A neutral Mg-site vacancy (v_Mg) (8-fold site) in Mg3VRh4 (P4/mmm, tetragonal) (32-atom supercell, elemental reference states) was studied in N12 (remark: doubtful: it includes the strain energy of another functional's geometry), where its formation enthalpy equals 3.4 eV.
Within DFT-HSE06, a neutral W-site vacancy (V_W) (8-fold site) in W2B3 (Imm2, orthorhombic) (boron-rich, 25 atoms/cell) (remark: doubtful: it includes the strain energy of another functional's geometry) is found to have a formation enthalpy of 3.1 eV.
Within DFT-PBEsol, neutral antisite P on the Sb sublattice (P_Sb) in ordered In0.25Ga0.75P0.5Sb0.5 (P-4m2, tetragonal) (32-atom supercell, elemental reference states) is found to have a formation enthalpy of -0.4 eV.
Within DFT-HSE06, a neutral Mo-site vacancy (V_Mo) in Mo4Cr5 (I4/mmm, tetragonal) (molybdenum-rich, 27 atoms/cell) (remark: doubtful: it includes the strain energy of another functional's geometry) is found to have a formation enthalpy of 3.7 eV.
Within DFT-HSE06, a neutral Ga-site vacancy (V_Ga) (site 3 of 3) in Sr2PtZn3Ga4 (P-4m2, tetragonal) (30-atom supercell, elemental reference states) (remark: doubtful: it includes the strain energy of another functional's geometry) is found to have a formation enthalpy of 1.0 eV.
Within DFT-r2SCAN, neutral antisite Y on the Mg sublattice (Y_Mg) (site 1 of 3) in CaMg5Y4 (P4/mmm, tetragonal) (40-atom supercell, elemental reference states) is found to have a formation enthalpy of 0.9 eV.
Within PET-OMat-S (machine-learned potential), a neutral Ge-site vacancy (v_Ge) in VWGeSi3 (Amm2, orthorhombic) (36-atom supercell, elemental reference states) is found to have a formation enthalpy of 1.9 eV.
Within AM05, neutral antisite Nb on the Rh sublattice (Nb_Rh) in Nb2RhCo2 (P4/mbm, tetragonal) (30-atom supercell, elemental reference states) (remark: doubtful: it includes the strain energy of another functional's geometry) is found to have a formation enthalpy of 0.6 eV.
A neutral Cl-site vacancy (V_Cl) (3-fold site) in PbCl2-type EuCl2 (europium-rich, 24 atoms/cell) was studied in N12 (remark: doubtful: it includes the strain energy of another functional's geometry), where its formation enthalpy equals 0.9 eV.
Within DFT-r2SCAN, the neutral In self-interstitial (In_i) in SrAg4In8 (C2/m, monoclinic) (26-atom supercell, elemental reference states) is found to have a formation enthalpy of 1.9 eV.
Within DFT-r2SCAN, a neutral Y vacancy in Mg3Y3CuGe2 (P-62m) (27-atom cell, from the pure elements) is found to have a formation enthalpy of 3.1 eV.
Within DFT-r2SCAN, a neutral Ga-on-P antisite (site 4 of 4) in Ga7AlP4As4 (R3m) (48-atom cell, from the pure elements) is found to have a formation enthalpy of 2.6 eV.
A neutral Ga vacancy (site 5 of 8) in Ga8P5Sb3 (Pm) (32-atom cell, from the pure elements) was studied in SevenNet-l3i5 (machine-learned potential), where its formation enthalpy equals 2.3 eV.
A neutral Se-site vacancy (V_Se) (site 1 of 2) in ordered CdS0.375Se0.375Te0.25 (Pm, monoclinic) (32-atom supercell, elemental reference states) was studied in PBEsol+D3 (remark: doubtful: it includes the strain energy of another functional's geometry), where its formation enthalpy equals 3.1 eV.
Within DFT-PBEsol, the neutral Te self-interstitial (Te_i) in Pb3SeTe2 (P-1, triclinic) (24-atom supercell, elemental reference states) (remark: doubtful) is found to have a formation enthalpy of 2.0 eV.
A neutral Nb-site vacancy (v_Nb) (site 2 of 2) in Nb2WVS8 (Pmm2, orthorhombic) (24-atom supercell, elemental reference states) was studied in PET-OMat-S (machine-learned potential) (remark: doubtful: it includes the strain energy of another functional's geometry), where its formation enthalpy equals 4.9 eV.
Within vdW-DF3-opt1, a neutral Ca-site vacancy (V_Ca) in CaRhCu4 (F-43m, cubic) (24-atom supercell, elemental reference states) (remark: doubtful: it includes the strain energy of another functional's geometry) is found to have a formation enthalpy of 3.4 eV.
A neutral Rh-site vacancy (V_Rh) (4-fold site) in Rh5GaS8 (I-4m2, tetragonal) (28-atom supercell, elemental reference states) was studied in DFT-r2SCAN, where its formation enthalpy equals 0.1 eV.
Neutral antisite Au on the Cu sublattice (Au_Cu) in BaAuCu (P-6m2, hexagonal) (24-atom supercell, elemental reference states) was studied in PET-OMat-S (machine-learned potential), where its formation enthalpy equals -1.0 eV.
Neutral antisite Mn on the Fe sublattice (Mn_Fe) in Mn2FeGa (P4/mmm, tetragonal) (32-atom supercell, elemental reference states) was studied in DFT-PBEsol, where its formation enthalpy equals 0.3 eV.
Within DFT (LDA), a neutral Se vacancy (site 3 of 3) in Zn4SSe3 (Cm) (32-atom cell, from the pure elements) (remark: doubtful: it includes the strain energy of another functional's geometry) is found to have a formation enthalpy of 3.9 eV.
A neutral Bi-on-I antisite in YbBi2O4I (P4/mmm) (32-atom cell, from the pure elements) was studied in SevenNet-l3i5 (machine-learned potential), where its formation enthalpy equals 0.9 eV.
A neutral Ba-site vacancy (V_Ba) in Ba2SrZn2Ga2 (R-3m, rhombohedral) (28-atom supercell, elemental reference states) was studied in PET-OMAD-S (machine-learned potential), where its formation enthalpy equals 1.4 eV.
A neutral Pt-on-Sn antisite in NbPt6Sn (P4/mmm) (32-atom cell, from the pure elements) was studied in DFT-PBEsol, where its formation enthalpy equals 0.6 eV.
Within DFT-HSE06, neutral antisite Co on the Y sublattice (Co_Y) in YCoF5 (C2/c, monoclinic) (28-atom supercell, elemental reference states) (remark: doubtful: it includes the strain energy of another functional's geometry) is found to have a formation enthalpy of 9.1 eV.
Within PET-OMat-S (machine-learned potential), a neutral C-site vacancy (V_C) in a sheet of CBiO3 (40-atom supercell, elemental reference states) is found to have a formation enthalpy of 7.2 eV.
Within SOGGA, a neutral Fe-on-Ni antisite in Fe9Pt2Ni (P4/mmm) (48-atom cell, from the pure elements) (remark: doubtful: it includes the strain energy of another functional's geometry) is found to have a formation enthalpy of 0.3 eV.
Within r2SCAN+rVV10, a neutral Se-site vacancy (V_Se) (site 2 of 3) in Pb7S4Se3 (Cm, monoclinic) (42-atom supercell, elemental reference states) (remark: doubtful: it includes the strain energy of another functional's geometry) is found to have a formation enthalpy of 2.7 eV.
Within DFT-HSE06, a neutral Nb-on-Rh antisite in NbRhSi (Pnma) (24-atom cell, from the pure elements) (remark: doubtful: it includes the strain energy of another functional's geometry) is found to have a formation enthalpy of 2.4 eV.
The neutral Te self-interstitial (Te_i) in Hf3PTe3 (P2_1/m, monoclinic) (28-atom supercell, elemental reference states) was studied in r2SCAN+SOC (remark: doubtful: it includes the strain energy of another functional's geometry), where its formation enthalpy equals 3.5 eV.
Within DFT (LDA), a neutral Si-site vacancy (V_Si) (site 3 of 3) in CoSi4 (P3_121, trigonal) (silicon-rich, 30 atoms/cell) (remark: doubtful: it includes the strain energy of another functional's geometry) is found to have a formation enthalpy of 1.8 eV.
Within r2SCAN+rVV10, a neutral Mg-site vacancy (V_Mg) (5-fold site) in Mg3MnN3 (Cmcm, orthorhombic) (28-atom supercell, elemental reference states) is found to have a formation enthalpy of 3.4 eV.